DFT results

When rhombohedral Y₆WO₁₂ in #148 (temperature: 300, mass of: Y, mass: 140.1) is calculated with Boltzmann equation in PET-MAD, on a structure that the potential relaxed and DFT didn't, with Y's mass set to 140.1, the mean lattice thermal conductivity at 300 K by the Boltzmann equation in a learned potential, with one element's mass changed is 3.89 W/(m K), the lattice thermal conductivity in its best direction at 300 K by the Boltzmann equation in a learned potential, with one element's mass changed is 4.80 W/(m K), the lattice thermal conductivity in its worst direction at 300 K by the Boltzmann equation in a learned potential, with one element's mass changed is 3.44 W/(m K), the ratio of the best direction's lattice thermal conductivity to the worst's at 300 K by the Boltzmann equation in a learned potential, with one element's mass changed is 1.40, the mean lattice thermal conductivity with one isotope of each element at 300 K by the Boltzmann equation in a learned potential, with one element's mass changed is 3.90 W/(m K) and the mean width of the phonons, as a share of their frequency, at 300 K by the Boltzmann equation in a learned potential, with one element's mass changed is 2.58 %.
When cubic zinc sulphide (ZnS) in #216 (temperature: 300, mass of: S, mass: 74.9) is calculated with Boltzmann equation in PET-MAD, on a structure that the potential relaxed and DFT didn't, with S's mass set to 74.9, the mean lattice thermal conductivity at 300 K by the Boltzmann equation in a learned potential, with one element's mass changed is 25.92 W/(m K), the lattice thermal conductivity in its best direction at 300 K by the Boltzmann equation in a learned potential, with one element's mass changed is 25.92 W/(m K), the lattice thermal conductivity in its worst direction at 300 K by the Boltzmann equation in a learned potential, with one element's mass changed is 25.92 W/(m K), the ratio of the best direction's lattice thermal conductivity to the worst's at 300 K by the Boltzmann equation in a learned potential, with one element's mass changed is 1.00, the mean lattice thermal conductivity with one isotope of each element at 300 K by the Boltzmann equation in a learned potential, with one element's mass changed is 27.61 W/(m K) and the mean width of the phonons, as a share of their frequency, at 300 K by the Boltzmann equation in a learned potential, with one element's mass changed is 0.75 %.